First-principles data

[r2SCAN meta-GGA] TiGe (space group Cmcm): enthalpy of formation = -0.63 eV atom⁻¹
[r2SCAN meta-GGA] CaZn2PCl3 (space group Pm) (remark: doubtful): direction-averaged hole mass m_h (harmonic mean) = 1.643 m_0
[HSE12s] Mo₃In (space group P4/mmm) (remark: without LO-TO splitting): highest optical phonon frequency at Γ = 295 cm⁻¹
[HSE06 hybrid DFT] V₄WAl (space group P4/mmm): V/N = 13.8 Å3/atom
[SevenNet-0 (machine-learned potential)] Zr2Rh2AsP (space group P-4m2): second-order elastic constant C44 = 7.86 GPa, Hill-averaged Poisson ratio = 0.462, longitudinal wave velocity of the polycrystalline aggregate = 4.670 km s⁻¹, polycrystalline transverse sound velocity = 1.246 km s⁻¹, θ_D from the mean sound velocity = 159.7 K
[r2SCAN meta-GGA] Zr₃RuCd₂ (space group P4/mmm): DOS near E_F (about ±0.2 eV) = 0.765 states/eV per atom
[r2SCAN meta-GGA] NaLiAgP (space group F-43m): enthalpy of formation = -0.37 eV atom⁻¹
[DFT-LDA] TaMoCSe₂ (space group P3m1): DOS near E_F (about ±0.2 eV) = 0.361 states/eV per atom
[HSE06 hybrid DFT] Fe₂Co₃Ge (space group P-3m1), -3% [0001] uniaxial strain: calculated band-gap energy = 0.00 eV
[PET-MAD-S 1.6 (machine-learned potential)] ScV₂N₃ (space group Immm): lowest ω_opt(Γ) (< 0 if imaginary) = -147.6 cm⁻¹
[DFT (PBEsol)] Sc3Pt2Sn3 (space group P-62m): DOS near E_F (about ±0.2 eV) = 0.479 states/eV per atom, Voigt–Reuss–Hill shear modulus = 50.17 GPa, Young's modulus E in the Hill approximation = 129.9 GPa, second-order elastic constant C11 = 182.9 GPa, second-order elastic constant C12 = 85.95 GPa, second-order elastic constant C13 = 77.78 GPa
[DFT (PBEsol)] Hg₂Zn₃Se₄Te (space group R3m), biaxial ε_∥ = -0.5%, (0001) plane: lowest ω_opt(Γ) (< 0 if imaginary) = 18.98 cm⁻¹
[HSE06 hybrid DFT] CsZnTlF₄ (space group I4mm) (remark: without LO-TO splitting): highest optical phonon frequency at Γ = 390 cm⁻¹
[r2SCAN meta-GGA] Nb₄W (space group P-1): V/N = 17.5 Å3/atom
[HSE06 hybrid DFT] CoNi₂Ga₃ (space group P4/mmm): V/N = 11.8 Å3/atom
[HSE06+D3(BJ)] MgBiSbF₁₂ (space group P1): conduction-band effective mass = 1.45 m_0